Calculated properties

Crystal & Space group & System & Functional & Remark & Result \\
\hline
H transfer from adsorbed Si3H8 to the surface, leaving adsorbed SiH3SiHSiH3, on Si-terminated C54-TiSi2(111) already bearing 3.7 N(CH3)2 per square nanometer & - & supercell area of 1.36 nm² & harmonic transition-state theory on optB88-vdW//rev-vdW-DF2 & the same calculation in rev-vdW-DF2 missed its lab check on clean surfaces' barriers; an adsorbed state may be short-lived; it may split as it lands; the layer rearranges into a higher form than its reference, and a lower one may exist & log10 k_fwd (s⁻¹) at 200 °C 4.4; log10 k_fwd (s⁻¹) at 300 °C 5.5; log10 k_fwd (s⁻¹) at 400 °C 6.3 \\
W(110) loaded with 14.2 F per nm², starting from the bare surface & - & one impact of a neutral 25 eV Ar atom, incident along the normal, aimed at a point 0.1 Å from the middle of the widest gap between the top atoms, on a line that passes 1.92 Å from F 1.6 Å above the top and 1.74 Å from F 1.2 Å above the top, slab at 0 K, depths below the host's highest atom, negative above it & r²SCAN molecular dynamics & one trajectory, not a mean & distance of the incident particle from the nearest target atom 1.2 fs into the simulation 3.25 Å; distance of the incident particle from the nearest target atom 7.1 fs into the simulation 2.75 Å; distance of the incident particle from the nearest target atom 13 fs into the simulation 2.34 Å; distance of the incident particle from the nearest target atom 19 fs into the simulation 2.05 Å; distance of the incident particle from the nearest target atom 26.8 fs into the simulation 1.92 Å; distance of the incident particle from the nearest target atom 32.8 fs into the simulation 1.66 Å \\
zinc-blende AlAs & F-43m & O on As's site next to Si on Al's site, charge 0, atom: Si with 3 As at 2.44 Å, part of the defect & HSE06 ΔSCF on r²SCAN geometries & such values missed their lab check; one k-point can split like atoms by about 0.3 eV; the frozen core may make Si's shifts 10 to 20% too large & Si 2p XPS chemical shift vs. Si on the Al site (q = +1) -1.64 eV \\
wurtzite AlN with Y on 16.7% of the cation sites, with the dopants filling whole columns along c & - & stress-free, Al40Y8N48 cell, uniform polarization reversal through the layered hexagonal structure & r²SCAN+rVV10 & not checked against measurements & ferroelectric switching energy barrier 303.5 meV per formula unit; energy difference between the reversed and initial states at fixed dopant positions -0.1 meV per formula unit \\
anatase (titanium dioxide) & - & Fe_i diffusion, path: the lowest for long-range travel, charge +3 & HSE06 hybrid DFT & not checked against measurements & activation barrier for hopping 0.80 eV; pressure derivative of the migration barrier, dE_m/dP 0.3 Å^3 \\
adsorbed Al(CH3)2Cl on θ-CuAl2(101) with mixed Al/Cu termination & - & - & optB88-vdW//rev-vdW-DF2 & the same calculation in rev-vdW-DF2 missed its lab check & E_ad (negative = bound) -1.30 eV; formation energy relative to Al(s), CH4(g), HCl(g) and H2(g) -1.37 eV \\
intermediate 2 of the aqueous Si(OH)F2-OSiH3 + HF reaction (Si-O bond breaking, cluster model of SiO2) & - & 2 further explicit waters, etchant at 1 mol/L, associative path; at this point: adduct & ωB97M-V/SMD//B3LYP-D4 & - & Si-O Wiberg bond order (bond to the leaving group) 0.42; q_IAO(central Si) 2.03 e; IAO partial charge of the leaving oxygen atom -0.86 e \\
S substituting for Cu at the coincidence interface of Al-terminated θ-CuAl2(001) with N-terminated WC-type TaN(0001) & - & one solute atom per 1.08 nm², matched at 3:15 surface cells, rotated by 15°, TaN strained by 0.1% and -3.7% & r2SCAN meta-GGA & not checked against measurements; an idealized interface, with no sites tried inside the TaN; the solute relaxes over 1 Å off that site & segregation energy from its most stable form, off the lattice sites beside an empty Cu site, in bulk CuAl2 (negative if bound) (most stable site) -1.72 eV \\
Si(111), with one OH on each top Si atom & - & ordered monolayer of the aminosilane C12H29NSi (O-H* + R-SiMe2(NMe2) → O-SiMe2R* + HNMe2, R = octyl), 2.23 molecules per nm², 2 per cell & rev-vdW-DF2 & this kind of calculation missed its lab check; such changes were mostly too negative & work function shift ΔΦ on coating (vacuum-level step, excluding band bending) -0.08 eV \\
gas-phase dissociative ionization e⁻ + ScCl3(PMe3) → ScCl3⁺ + PMe3 + 2 e⁻ & - & - & ωB97M-V//ωB97X-D3(BJ) & not checked against measurements & thermochemical threshold E_th(0 K) 12.47 eV \\
Si2N2O & Cmc21 & Co on Si's site, charge 0, spin 5/2, about C1 symmetry, nucleus: Si with 1 O at 1.62 Å and 3 N at 1.71 to 1.73 Å, 2.98 Å from the atom with the most spin & r²SCAN on HSE06 geometries & - & Voronoi spin population of the atom 0.018 electrons \\
4H-silicon carbide & - & substitutional Nb on the Si site, 1×10²⁰ defects per cm³ on Si k sites of the 4H polytype, -1 charge state, 2 unpaired electrons each, excluding scattering by free carriers & PBEsol (partly with r²SCAN force constants) + T-matrix and Boltzmann transport & the same calculation in r2SCAN missed its lab check on dopants that give free carriers; leaves out scattering by the defect's spin or reorientation; rough, as its electronic state depends on the k-points; sensitive to a small gap between the defect's levels & mean phonon-defect scattering rate τ⁻¹ at 2 THz from the mass perturbation V_M alone 0.54 ns⁻¹; mean phonon-defect scattering rate τ⁻¹ at 3 THz from the mass perturbation V_M alone 3.8 ns⁻¹; mean phonon-defect scattering rate τ⁻¹ at 4 THz from the mass perturbation V_M alone 21 ns⁻¹; mean phonon-defect scattering rate τ⁻¹ at 6 THz from the mass perturbation V_M alone 290 ns⁻¹; mean phonon-defect scattering rate τ⁻¹ at 8 THz from the mass perturbation V_M alone 77 ns⁻¹; mean phonon-defect scattering rate τ⁻¹ at 12 THz from the mass perturbation V_M alone 58 ns⁻¹ \\
AbbA/CaaC/BccB/CbbC-stacked 4-layer GaS & - & stacking notation starts at the bottom, capitals mark anions & rev-vdW-DF2 & not checked against measurements & electrostatic potential offset of layer 2 relative to layer 1 (averaged over each layer's atoms, layers labelled from the bottom) 23.4 mV; electrostatic potential offset of layer 3 relative to layer 2 (averaged over each layer's atoms, layers labelled from the bottom) 16.8 mV; electrostatic potential offset of layer 4 relative to layer 3 (averaged over each layer's atoms, layers labelled from the bottom) -7.1 mV \\
low quartz SiO2(10-10) with 7.6 vicinal silanols per square nanometre & - & etch step (*O)Si(OH)3 + H2O(g) + H2O(g) → *OH + H2O(g) + Si(OH)4(g) (H2O breaking the last Si-O back bond, with a second H2O as the proton's relay; once the site has reacted with 2 H2O), cell area 1.31 nm² & transition-state theory on RPBE//r²SCAN+rVV10 & r2SCAN+rVV10 missed its lab check on barriers; a higher saddle may lie on the way; other bonds change too & log10 of the rate constant in s⁻¹ for reaction from the adsorbed state at 25 °C -14.3; log10 of the rate constant in s⁻¹ for reaction from the adsorbed state at 250 °C -3.2; log10 of the rate constant in s⁻¹ for reaction from the adsorbed state at 600 °C 2.6 \\
cleavage of the Si–Si bond in the Si cluster model SiH2(SiH3)-SiH3 by aqueous F⁻ & - & microsolvated by 4 extra waters, 1 mol/L etchant, associative route & r²SCAN-D4/SMD//B3LYP-D4 & this method missed its lab check; the change with temperature is unreliable & lg(k/s⁻¹) per bond from Eyring theory at 80 °C and c(etchant) = 1 mol/L -4.9 \\
the reaction Ti(Cp)* → Ti* + (Cp)* on Si/Ti-terminated Ti5Si3(0001) & - & - & r²SCAN+rVV10//rev-vdW-DF2 & the same calculation in rev-vdW-DF2 missed its lab check; run without spin, with rev-vdW-DF2's change with spin added & activation energy (E_a) relative to the adsorbed reactant state 1.46 eV \\
ligand-exchange pathway from Si(CH3)(OCH3)3 + Al(CH3)3 to Si(CH3)2(OCH3)2 + Al(CH3O)(CH3)2 in the gas phase & - & - & CCSD(T)//ωB97X-D3(BJ) & not checked against measurements & Δ_rH(298 K) -29.5 kJ/mol \\
Cu2O(111) (clean surface) & - & Si atom (in C3H7Cl2Si; bonded to C and 2 Cl, and to O of the surface) of reacted Si(nPr)Cl3 (split into C3H7Cl2Si (on Cu and O) and Cl (on Cu)), adsorption density 0.81 nm⁻² & HSE06 ΔSCF on r²SCAN+rVV10 geometries & not checked against measurements; another termination may be more stable; the surface is metastable, as it has a lower form; includes a rearrangement of the slab; other products may be lower; less sure, as electrons probably drifted into a level that the hole pulls down & core-level Si 2p3/2 binding-energy shift (relative to Si bonded to C and 3 Cl in gaseous Si(nPr)Cl3) -0.97 eV \\
hydrogen-passivated Si0.5Ge0.5(100)-2×1 surface with a single H bonded to every dimer atom & - & etch step (*Si)Ge(OH)3 + H2O(g) + H2O(g) → *SiH + Ge(OH)4(g) + H2O(g) (H2O breaking the last Ge-Si back bond, with a second H2O as the proton's relay; once the site has reacted with 2 H2O), reaction site: Ge, initial bonds to O: 1.78, 1.79 and 1.80 Å, to Si: 2.39 Å, bond broken: 2.39 Å, cell area: 1.22 nm² & transition-state theory on HSE06-D3(BJ)//r²SCAN+rVV10 with a ωB97M-V cluster correction & r2SCAN+rVV10 missed its lab check on barriers; a lower path may exist; one random arrangement of the alloy & log10 of the rate constant in s⁻¹ for reaction from the adsorbed state at 25 °C -22.6; log10 of the rate constant in s⁻¹ for reaction from the adsorbed state at 250 °C -7.7; log10 of the rate constant in s⁻¹ for reaction from the adsorbed state at 600 °C 0.2 \\
amorphous InGaZnO_x (In/Ga/Zn molar ratio 1/3/2) & - & O atom (of those within 4 Å) whose 1s level changes most at an O vacancy holding one H (charge -1; with two electrons trapped on metals) & HSE06 ΔSCF on r²SCAN geometries & not checked against measurements; a learned potential made the glass; without the cell's charged background, about 0.2 eV higher per unit of positive charge; some sites may ionize in a larger cell; some sites aren't minima in HSE06; some sites include a lasting rearrangement of the glass; most sites are probably less stable than at charge +1 & mean shift in O 1s core-electron binding energy (ΔCEBE) across 26 sites, measured from the oxygen average in the defect-free film -0.43 eV; shift in O 1s core-electron binding energy (ΔCEBE) from the O average of the film without defects, minimum of 26 sites -1.21 eV; shift in O 1s core-electron binding energy (ΔCEBE) from the O average of the film without defects, maximum of 26 sites 0.41 eV; mean core-level binding-energy shift ΔE_B of O 1s (7 sites bonded to 2 Ga and 1 Zn, zero at the O average of the defect-free film) -0.25 eV; mean core-level binding-energy shift ΔE_B of O 1s (3 sites bonded to 1 Ga and 2 Zn, zero at the O average of the defect-free film) -0.69 eV; mean core-level binding-energy shift ΔE_B of O 1s (3 sites bonded to 1 In and 2 Ga, zero at the O average of the defect-free film) -0.30 eV \\
amorphous Ga-Zn oxide (Ga:Zn = 2:1) & - & O atom (bonded to 3 Ga at 1.86 to 1.89 Å), defect-free, quenched sample 5 & HSE06 on r²SCAN geometries & such values missed their lab check; a learned potential made the glass & ¹⁷O NMR quadrupolar coupling parameter C_Q 5.69 MHz \\
gaseous AlCl(SH) & - & name: chloro(sulfanyl)aluminium & binary-encounter-Bethe (BEB) theory on G0W0 levels//ωB97X-D3(BJ) & not checked against measurements & electron-impact TICS at 70 eV 10.9 Å²; electron-impact TICS at 100 eV 10.1 Å²; electron-impact TICS at 200 eV 7.44 Å²; electron-impact TICS at 500 eV 4.12 Å²; electron-impact TICS at 1000 eV 2.44 Å² \\
CH3CH2I on acac-precovered Rh(111) (1.9 acac/nm²) & - & 1.57 nm² cell, acac: acetylacetonate & r²SCAN+rVV10//rev-vdW-DF2 & the same calculation in rev-vdW-DF2 missed its lab check on clean surfaces; the slab's lower magnetic state isn't used; the clean surface's cell may differ in width & ΔE_ads relative to the clean surface (positive = weaker adsorption) 0.22 eV \\
a free-standing (100) film of 8 cation layers cut from rock salt (Fm-3m) AlN & - & 2×2 cell, with 2 HF taken up on each face per 32 Å² cell & r²SCAN on r²SCAN+rVV10 geometries & not checked against measurements; it may have no barrier to the lower form; only metastable & surface formation energy (mean of both faces, relative to the crystal and free HF at 0 K) 0.05 J/m²; E − E(bulk P63mc wurtzite + free HF) at 0 K 337.0 meV per cation; energy of adsorption on the initially bare film, per HF (negative when energetically favoured) -1.513 eV \\
diamond-cubic Ge & Fd-3m & Al on Ge's site next to interstitial Li, at the measured lattice, charge 0, C3v symmetry, local vibrational mode: the 3rd highest of 4, 2-fold degenerate & RPBE & - & ω_harm (64-site cell, 1 k-point) 345 1/cm \\
zinc telluride (ZnTe) & - & substitutional Sc on the Zn site, N↑ − N↓ equivalent to 0 μB at q = +1 and 1 μB at q = 0 & HSE06 + one-dimensional multiphonon theory & other routes probably dominate; depends on where the coupling is taken; such values missed their lab check badly, and real capture can be far faster & direct multiphonon-emission cross section for conduction-band electron capture at 300 K, q = +1 1.8e-19 cm²; direct multiphonon-emission cross section for conduction-band electron capture at 150 K, q = +1 7.6e-21 cm²; direct multiphonon-emission cross section for conduction-band electron capture at 450 K, q = +1 8.4e-19 cm²; electron trapping coefficient at 300 K via direct multiphonon emission, trap charge state +1 prior to capture 6e-12 cm³/s; apparent activation energy for thermally activated electron capture, from σ_n(T) near 300 K, capture at charge +1 0.11 eV \\
amorphous gallium zinc oxide with an atomic Ga:Zn ratio of 1:2 & - & O atom (bonded to 2 Ga and 1 Zn at 1.80 to 1.96 Å), quenched structure 7, no defects & HSE06 on r²SCAN geometries & such values missed their lab check; a learned potential made the glass & ¹⁷O NMR quadrupolar coupling parameter C_Q 5.59 MHz \\
cubic dysprosium oxide & - & substitutional vanadium on the Dy site, substitutional on Wyckoff site 24d with 6 oxygen atoms around it at a mean 2.28 Å, each species in equilibrium with its pure element & rev-vdW-DF2 with HSE06 band edges & the guest's 4f shell is frozen; not checked against measurements & midgap formation energy 3.72 eV; stable charge state q at midgap E_F 1 e \\
Mn-decorated (21-31) twin boundary of hcp-Ru & - & 1.07 solutes per nm² of boundary & r2SCAN meta-GGA & this method missed its lab check & segregation energy at the most stable site, relative to the most stable site in bulk Ru (negative = bound) -0.38 eV \\
monoclinic hafnium oxide & - & substitutional Al on the Hf site complexed with substitutional W on the Hf site, charge -2, spin 3/2, about C1 symmetry, nucleus: O with 3 Hf at 2.14 to 2.27 Å and 1 W at 2.20 Å, 2.2 Å from the atom with the most spin & HSE06 hybrid DFT & - & principal component of A(¹⁷O) with the smallest absolute value 1.01 MHz; intermediate-magnitude principal value of the ¹⁷O hyperfine tensor -3.69 MHz; ¹⁷O principal hyperfine coupling constant (largest in magnitude) -4.60 MHz; core-polarization contribution to the ¹⁷O isotropic hyperfine coupling constant 1.31 MHz \\
amorphous InGaZnO_x (In/Ga/Zn molar ratio 1/3/6) & - & O atom (neighbours Ga at 1.94 Å (which has 4 O), Zn at 1.96 Å (4 O), Zn at 1.97 Å (4 O), Zn at 2.01 Å (3 O); 2.57 Å from the defect) at an O vacancy (charge +2; the missing O was bonded to 4 Zn; nearest metals Zn at 2.4 Å, Zn at 2.8 Å, Zn at 3.0 Å, Zn at 3.1 Å and Ga at 3.6 Å), 1 eV broadening, energies calibrated against the measured ZnO peak & LAK with a full core hole on r²SCAN geometries & not checked against measurements; a learned potential made the glass; includes a lasting rearrangement of the glass & O K-edge σ_abs at peak 1 of 4 0.94 Mb; absolute height of the 2nd of 4 peaks in the oxygen K-edge absorption spectrum 0.98 Mb; σ_peak (O K-edge XAS, peak 3 of 4) 0.95 Mb; O K-edge NEXAFS peak height (absolute cross section, 4th of 4 peaks) 0.43 Mb \\
the reaction CH3N(CH3)CH2CHNCH* → N(CH3)2* + CH2CHNCH* on Al-terminated NiAl(100) & - & - & rev-vdW-DF2 & - & transition-state C–N bond length for the bond being broken 2.06 Å; transition-state imaginary-mode wavenumber with immobile slab atoms, sign dropped 369 1/cm; Q_ads^TS (Bader, net) -2.90 e; zero-point energy contribution to the forward activation barrier -0.10 eV \\